Computed values

CuH2OCl (space group Cmcm) by PBEsol → crystallographic density Dx 3.383 g/cm³, mean nearest-neighbour distance 1.431 Å, a 8.133 Å, unit-cell parameter b 7.705 Å, unit-cell parameter c 7.331 Å, mean bond length between the Cu site and its 2 nearest neighbours 2.062 Å
NbVO4 (space group I41md) by PBEsol → crystallographic density Dx 5.338 g/cm³, mean nearest-neighbour distance 1.949 Å, a 6.625 Å, unit-cell parameter c 5.892 Å, mean bond length between the Nb site and its 6 nearest neighbours 1.998 Å
LiAlS2 (lithium aluminum sulfide) (space group P3m1) by PBEsol → crystallographic density Dx 2.088 g/cm³, a 3.754 Å, unit-cell parameter c 6.388 Å
ZnAg2SiH8 (space group P3m1) by r2SCAN → crystallographic density Dx 3.097 g/cm³, mean nearest-neighbour distance 1.601 Å, a 4.699 Å, unit-cell parameter c 8.894 Å, mean bond length between the Si site and its 4 nearest neighbours 1.496 Å
Sn3Al intermetallic (space group P4/mmm) by PBE (remark: doubtful: the cell's symmetry or starting geometry may have kept it from a lower structure) → crystallographic density Dx 6.304 g/cm³, mean nearest-neighbour distance 3.147 Å, a 3.514 Å, unit-cell parameter c 8.171 Å, mean bond length between the Sn site and its 12 nearest neighbours 3.353 Å
Sn2NO (space group R-3m) by PBEsol → crystallographic density Dx 7.382 g/cm³, mean nearest-neighbour distance 2.456 Å, a 3.473 Å, unit-cell parameter c 17.28 Å, mean bond length between the Sn site and its 6 nearest neighbours 2.469 Å
Mn2GeB (space group Pmn2_1) by PBEsol → crystallographic density Dx 7.446 g/cm³, mean nearest-neighbour distance 2.121 Å, a 2.921 Å, unit-cell parameter b 6.284 Å, unit-cell parameter c 4.698 Å, mean bond length between the Ge site and its 9 nearest neighbours 2.439 Å
Si4C3 (space group R-3m) by PBEsol → crystallographic density Dx 3.230 g/cm³, mean nearest-neighbour distance 1.879 Å, a 2.984 Å, unit-cell parameter c 29.68 Å, d_avg (Si site to first-shell neighbours) 1.959 Å
Li2Cd2NSb (space group R3m) by PBEsol → crystallographic density Dx 5.711 g/cm³, mean nearest-neighbour distance 2.347 Å, a 4.256 Å, unit-cell parameter c 20.82 Å, mean bond length between the Sb site and its 8 nearest neighbours 2.820 Å
Cd2PCl (space group R-3m) by PBE → crystallographic density Dx 5.226 g/cm³, mean nearest-neighbour distance 2.769 Å, a 4.047 Å, unit-cell parameter c 19.57 Å, mean bond length between the P site and its 6 nearest neighbours 2.677 Å
RbGaO2 (rubidium gallium oxide) (space group Fd-3m), biaxial ε∥ = -1%, (001) plane by PBEsol → crystallographic density Dx 4.269 g/cm³, mean nearest-neighbour distance 2.216 Å, minimum first-shell coordination distance d_min of Rb 3.440 Å, distance from rubidium to the furthest atom in its first coordination sphere 3.617 Å
Ga3BAs3Sb (space group Cm) by r2SCAN → crystallographic density Dx 5.396 g/cm³, mean nearest-neighbour distance 2.310 Å, a 13.15 Å, unit-cell parameter b 3.934 Å, unit-cell parameter c 6.838 Å, angle β between the conventional lattice vectors a and c 99.70 °
SnSi2O6 (space group C2) by PBEsol → crystallographic density Dx 3.539 g/cm³, mean nearest-neighbour distance 1.659 Å, a 9.199 Å, unit-cell parameter b 4.863 Å, unit-cell parameter c 5.683 Å, angle β between the conventional lattice vectors a and c 90.76 °
rock-salt BaSe (space group Fm-3m), +1.5% biaxial strain in the (001) plane by PBEsol → crystallographic density Dx 4.918 g/cm³, mean nearest-neighbour distance 3.276 Å, minimum first-shell coordination distance d_min of Se 3.276 Å, distance from selenium to the furthest atom in its first coordination sphere 3.339 Å, perpendicular strain ε⊥ along the (001) normal -0.411 %; vs observed: unstrained BaSe (cubic, Fm-3m): density = 5.02 g/cm³ (298 K)
cubic NbKO3, biaxial ε∥ = -1%, (001) plane by PBEsol → crystallographic density Dx 4.797 g/cm³, mean nearest-neighbour distance 2.142 Å, minimum first-shell coordination distance d_min of K 2.790 Å, distance from potassium to the furthest atom in its first coordination sphere 2.810 Å, perpendicular strain ε⊥ along the (001) normal 0.389 %; vs observed: unstrained NbKO3 (cubic perovskite, Pm-3m): density = 4.634 g/cm³ (calculated from crystal structure)
GeTaP2Cl (space group Ima2) by PBEsol → crystallographic density Dx 5.606 g/cm³, mean nearest-neighbour distance 2.373 Å, a 9.857 Å, unit-cell parameter b 6.411 Å, unit-cell parameter c 6.581 Å, mean bond length between the Ge site and its 3 nearest neighbours 2.613 Å
rock-salt AlP by PBEsol → crystallographic density Dx 3.010 g/cm³, mean nearest-neighbour distance 2.519 Å, a 5.039 Å, shortest interatomic distance involving Al 2.519 Å; vs observed: AlP (zincblende, F-43m): density = 2.42 g/cm³ (298 K)
gamma-GeTe (space group Pnma) by r2SCAN+rVV10 → crystallographic density Dx 6.183 g/cm³, mean nearest-neighbour distance 2.841 Å, a 12.01 Å, unit-cell parameter b 4.184 Å, unit-cell parameter c 4.280 Å, shortest interatomic distance involving Ge 2.841 Å; vs observed: GeTe (R3m): density = 6.14 g/cm³
NbAl2 intermetallic (space group Fddd) by PBE → crystallographic density Dx 4.815 g/cm³, mean nearest-neighbour distance 2.745 Å, a 5.152 Å, unit-cell parameter b 8.472 Å, unit-cell parameter c 9.282 Å, mean bond length between the Al site and its 14 nearest neighbours 2.998 Å
ZnHgSSe (space group Pmm2) by PBE → crystallographic density Dx 6.232 g/cm³, mean nearest-neighbour distance 2.470 Å, a 4.089 Å, unit-cell parameter b 4.142 Å, unit-cell parameter c 5.932 Å, mean bond length between the Hg site and its 4 nearest neighbours 2.639 Å
MnTi2O4 (space group Fd-3m), +3% uniaxial strain along [001] by PBEsol → crystallographic density Dx 4.679 g/cm³, mean nearest-neighbour distance 1.998 Å, minimum first-shell coordination distance d_min of Mn 1.982 Å, distance from manganese to the furthest atom in its first coordination sphere 1.982 Å, mean strain normal to the load axis -1.239 %; vs observed: unstrained MnTi2O4 (spinel, Fd-3m): density = 4.37 g/cm³ (pycnometry)
LiCd2Al2 (space group P4/nmm) by PBEsol → crystallographic density Dx 4.533 g/cm³, mean nearest-neighbour distance 2.769 Å, a 4.036 Å, unit-cell parameter c 12.85 Å, d_avg (Cd site to first-shell neighbours) 2.867 Å
TiMoN2 (titanium molybdenum nitride) (space group P3m1) by PBEsol → crystallographic density Dx 6.116 g/cm³, mean nearest-neighbour distance 1.933 Å, a 3.057 Å, unit-cell parameter c 5.765 Å, mean bond length between the Mo site and its 4 nearest neighbours 2.050 Å
InSe (space group P63mc) by PBEsol → crystallographic density Dx 5.227 g/cm³, mean nearest-neighbour distance 2.745 Å, a 4.104 Å, unit-cell parameter c 8.442 Å, shortest interatomic distance involving In 2.745 Å; vs observed: InSe (phase not stated): density = 5.55 g/cm³